First-principles data

| Formula | Symmetry | System | Method | Remark | Result |
|---|---|---|---|---|---|
| intermetallic SrAg8Al4(100) slab | I4/mmm | - | the study of adsorption in HSE06+D4 (starting from r²SCAN's structures) | - | adsorption energy of COOH by HSE06+D4 -1.52 eV; adsorption energy of COOH less that of HCOO by HSE06+D4 1.17 eV; adsorption energy of HCOO by HSE06+D4 -2.69 eV |
| intermetallic Ba3AgSn3(001) slab | Imm2 | - | the study of adsorption in HSE06+D4 (starting from r²SCAN+rVV10's structures) | - | adsorption energy of COOH by HSE06+D4 -1.58 eV |
| samarium nickel phosphide SmNiP | P6_3/mmc | (10-14)-oriented surface | the study of adsorption in HSE06+D4 (starting from r²SCAN's structures) | - | adsorption energy of COOH by HSE06+D4 -2.72 eV; adsorption energy of COOH less that of HCOO by HSE06+D4 0.75 eV; adsorption energy of HCOO by HSE06+D4 -3.47 eV |
| intermetallic LaAg2Al3(10-10) slab | P6/mmm | - | the study of adsorption in HSE06+D4 (starting from r²SCAN's structures) | - | adsorption energy of COOH by HSE06+D4 -2.12 eV; adsorption energy of HCOO by HSE06+D4 -3.31 eV; adsorption energy of COOH less that of HCOO by HSE06+D4 1.189 eV |
| intermetallic CaZnAl3(112) slab | I4mm | - | the study of adsorption in HSE06+D4 (starting from r²SCAN's structures) | - | adsorption energy of COOH by HSE06+D4 -1.76 eV; adsorption energy of COOH less that of HCOO by HSE06+D4 1.26 eV; adsorption energy of HCOO by HSE06+D4 -3.02 eV |
| silver copper tin telluride AgCuSnTe3 | P2_1/m | (001)-oriented surface | the study of adsorption in HSE06+D4 (starting from r²SCAN+rVV10's structures) | at this coverage | adsorption energy of COOH by HSE06+D4 -0.17 eV |
| intermetallic CaCu5In(011) slab | Pnma | - | the study of adsorption in HSE06+D4 (starting from r²SCAN's structures) | - | adsorption energy of COOH by HSE06+D4 -2.07 eV; adsorption energy of HCOO by HSE06+D4 -3.11 eV; adsorption energy of COOH less that of HCOO by HSE06+D4 1.044 eV |
| Cu13Ge2 | P-1 | (113) surface | the study of adsorption in HSE06+D4 (starting from r²SCAN's structures) | - | adsorption energy of COOH by HSE06+D4 -0.56 eV; adsorption energy of COOH less that of HCOO by HSE06+D4 0.93 eV; adsorption energy of HCOO by HSE06+D4 -1.49 eV |